Computed values

| crystal | symmetry | case | functional | remark | highest zone-center phonon frequency [cm-1] |
|---|---|---|---|---|---|
| Mg2Zn2STe3 | Pmm2 | - | DFT-PBEsol | without LO-TO splitting | 336 |
| Sn3S2Se4 | Cm | +1.5% (001) biaxial strain | r2SCAN+D3(BJ) | without LO-TO splitting | 304 |
| Al3B2As5 | Imm2 | ε_biax = +3% in the (100) plane, all other strains zero | DFT (r2SCAN) | without LO-TO splitting | 560 |
| Ag3Sc2 | I4/mmm | at a pressure of 10 GPa | DFT (r2SCAN) | without LO-TO splitting | 260 |
| TlTi2 | I4/mmm | - | hybrid DFT (HSE06) | without LO-TO splitting | 277 |
| Pb4SiGe3 | P3m1 | -0.75% (10-10) biaxial strain | DFT (r2SCAN) | without LO-TO splitting | 336 |
| RuAl2 | Fddd | - | hybrid DFT (HSE06) | without LO-TO splitting | 479 |
| Zr3TiBi2P2 | P3m1 | - | PET-OMat-S (machine-learned potential) | without LO-TO splitting | 373 |
| W2RhAg | I4/mmm | - | MACE-MPA-0 (machine-learned potential) | without LO-TO splitting | 207 |
| PtSrGe3 | I4mm | +2.4% axial strain in the [001] direction | PET-MAD-S 1.6 (machine-learned potential) | without LO-TO splitting | 210 |
| BaZnAgGe2 | I-4m2 | - | PET-OMAD-S (machine-learned potential) | without LO-TO splitting | 208 |
| Sb3AlNAs3 | Cm | -1.5% biaxial strain in the (001) plane | DFT-PBEsol | without LO-TO splitting | 664 |
| GaNaH4 | F-43m | - | r2SCAN+D4 | without LO-TO splitting | 1940 |
| Bi2CoO6 | P-31m | +0.8% axial strain in the [0001] direction | SevenNet-l3i5 (machine-learned potential) | without LO-TO splitting | 493 |
| K4H2ClBr | P2/m | at a pressure of 4 GPa | r2SCAN+D3(BJ) | without LO-TO splitting | 804 |
| CuRh2Ge | P4/mmm | - | hybrid DFT (HSE06) | without LO-TO splitting | 273 |